Q: What does r2SCAN molecular dynamics give for the recoil ejection of H2O from the surface of 9.7 nm⁻² geminal-silanol α-quartz SiO2(0001) modified by 4.2 nm⁻² HCl (7.016 eV center-of-mass recoil of H2O along the outward normal, with its O atom 3.30 Å below the highest atom and 1 O-Si bond to the substrate, cell area 1.44 nm², T = 0 K, one trajectory) (remark: may be off, as the trajectory didn't conserve energy well)?
A: The local moment μ(H2O) (within atomic spheres, t = 6.47 fs) is 0.00 Bohr magnetons, the local moment μ(H2O) (within atomic spheres, t = 14.95 fs) is 0.00 Bohr magnetons, the local moment μ(H2O) (within atomic spheres, t = 33.98 fs) is 0.00 Bohr magnetons, the local moment μ(H2O) (within atomic spheres, t = 121.77 fs) is 0.00 Bohr magnetons, the local moment μ(H2O) (within atomic spheres, t = 147.99 fs) is 0.00 Bohr magnetons and the local moment μ(H2O) (within atomic spheres, t = 173.53 fs) is 0.00 Bohr magnetons.